First-principles data

Pb3ZnO4 [Cm], on the lattice of Sn3ZnO4 / HSE06@PBE / calculated bandgap: 1.67 eV
LAO [Cm] / DFT (PBE) / average first-shell bond length around the La site: 2.444 Å
rutile SnO2 [P42/mnm], +1.5% uniaxial strain along [001] / DFT (PBEsol) (remark: doubtful) / directional harmonic mean hole mass ⟨1/mh*⟩⁻¹: 1.300 mₑ
β-lithium phosphate [Pmn21], +0.8% uniaxial strain along [001] / rSCAN / electron effective mass: 0.60 mₑ
TeMoO6 [P4mm] / HSE06@PBE / calculated Eg^dir: 3.049 eV
Fe2CoNi [P4/mmm] / DFT (PBE) / DOS(EF): 1.048 states/eV per atom / Fermi-surface average of vF: 3.163 10⁵ m/s / near-EF spin polarization: -45.60 % / highest spin moment of any atom: 2.562 Bohr magnetons
FeAlO3 [R-3] / PBE+U / E_form: -2.54 eV/atom
In4AlP5 [Imm2], -2.4% biaxial strain in the (100) plane / PET-OMat-S (machine-learned potential) / strain energy per atom: 11.90 meV per atom / mean in-plane stress (negative in compression): -3.194 GPa